Calculated properties

Formula; System; Functional; Remark; Result
reaction Al(CH3)3* → Al(CH3)2* + CH3* on Al-terminated θ-CuAl2(001) precovered with 2.2 Me-amd per nm²; 1.83 nm² cell, Me-amd: N,N'-dimethylacetamidinate; rev-vdW-DF2; "this method puts whole depositions too far uphill; the layer has a lower arrangement that the search missed"; reaction energy with each species adsorbed separately -0.23 eV
bare Al(111); "reaction WCl4* → WCl3* + Cl* (further dissociation; following WCl5 → WCl4* + Cl*; the grafted W is bonded to four Al of the surface), 1.10 nm² cell"; rev-vdW-DF2//r²SCAN+rVV10; not checked against measurements; "Δ_rE 0.54 eV; reaction energy to the product, at the best site found -0.49 eV"
Ru(C2H5)F4* + H* → RuF4* + C2H6* step on the (110) surface of RuAl with mixed Al/Ru termination; -; rev-vdW-DF2; this method puts whole depositions too far uphill; reaction energy with each species adsorbed separately -0.21 eV
surface reaction AlH3(N(CH3)3)(ads) → AlH3(ads) + N(CH3)3(ads) on Ni2Al3(10-11) with Al termination; -; rev-vdW-DF2; this method puts whole depositions too far uphill; reaction energy with each species adsorbed separately 0.00 eV
hydroxylated rutile SnO2(110), with 4.7 terminal OH and 4.7 bridging OH per nm²; "reaction O-Sn(tBu)(NMe2)2* + H2O → O-Sn(tBu)(NMe2)(OH)* + HNMe2 (co-reactant's ligand exchange; following O-H* + Sn(tBu)(NMe2)3 → O-Sn(tBu)(NMe2)2* + HNMe2; the grafted Sn is bonded to one O of the surface), 1.29 nm² cell"; RPBE//r²SCAN+rVV10; "not checked against measurements; other bonds change too; sensitive to the slab's thickness"; "reaction energy from separated reactants to separated products -0.80 eV; energy of the adsorbed products relative to the separated reactants, before desorption -0.22 eV; energy of desorption of the gaseous product -0.58 eV"
reaction Al(N(CH3)2)(MeCp)* → Al(N(CH3)2)* + (MeCp)* on Al-terminated D023-ZrAl3(110); -; rev-vdW-DF2; this method puts whole depositions too far uphill; reaction energy with each species adsorbed separately 0.45 eV
c-[C(CH2O)CHCHCHCH]* + O* → c-[C(CHO)CHCHCHCH]* + OH* on Rh(100); -; rev-vdW-DF2; not checked against measurements; reaction energy with each species adsorbed separately -0.23 eV
reaction C6H6* → CHCHCHCHCHCH* on Ir(100); -; optB88-vdW//rev-vdW-DF2; not checked against measurements; reaction energy with each species adsorbed separately 0.31 eV
reaction SiH3CH3* → CH3* + SiH3* on Si-terminated Mo3Si(110) precovered with 7.4 CH3 per nm²; A = 1.35 nm²; r²SCAN+rVV10//rev-vdW-DF2; "not checked against measurements; the layer rearranges into a higher form than its reference, and a lower one may exist; the layer rearranges into a lower form than its reference; the layer has a lower arrangement that the search missed"; reaction energy with each species adsorbed separately 0.61 eV
reaction Hf(cyclo[CCHCHCHCH])Cp(NH)* → HfCp(NH)* + cyclo[CCHCHCHCH]* on Hf/N-terminated HfN(100); -; rev-vdW-DF2; this method puts whole depositions too far uphill; reaction energy with each species adsorbed separately 1.03 eV
bare RuO2(110); "etch step *OH + *OH → *O + H2O(g) (H2O forming from OH and a neighbouring OH; once the site has reacted with 2 HCl), 1.18 nm² cell"; RPBE//r²SCAN+rVV10; "not checked against measurements; its electronic state is in doubt; other bonds change too; r2SCAN+rVV10's magnetism here may be an artefact; the initial surface may have a lower form"; reaction energy to the separated products, at the best site found 1.07 eV
reaction TaH(NH2)Cp2* → TaHCp2* + NH2* on N-terminated ε-TaN(10-11); -; r²SCAN+rVV10//rev-vdW-DF2; "this method puts whole depositions too far uphill; an adsorbate's ring lies on the surface, and has nearly left its metal"; reaction energy with each species adsorbed separately -1.34 eV
CH3C* → CH3* + C* on Co/Si-terminated CoSi2(110); -; rev-vdW-DF2; not checked against measurements; reaction energy with each species adsorbed separately 0.78 eV
bare monoclinic ZrO2(001); "etch step *OH + *OH → *O + H2O(g) (H2O forming from OH and a neighbouring OH; once the site has reacted with 2 HCl), 1.07 nm² cell"; rev-vdW-DF2//r²SCAN+rVV10; "not checked against measurements; the initial surface may have a lower form; the surface is metastable, as it has a lower form"; reaction energy ΔE with the products at infinite separation 1.65 eV
the reaction SiH3CH3* → CH3* + SiH3* on Si-terminated PtSi(011) (axes b < a < c) precovered with 4.4 PF3 per nm²; 1.58 nm² cell; r²SCAN+rVV10//rev-vdW-DF2; "not checked against measurements; the layer rearranges into a lower form than its reference; an adsorbed state may be short-lived; the search may have missed a lower arrangement of the layer"; reaction energy with each species adsorbed separately -1.57 eV
HF* → F* + H* on tetragonal MoSi2(112), Si termination, F precoverage 9.7 nm⁻²; A = 1.24 nm²; optB88-vdW//rev-vdW-DF2; "not checked against measurements; the surface itself rearranges; may include a further rebuilding of the surface"; reaction energy with each species adsorbed separately -0.86 eV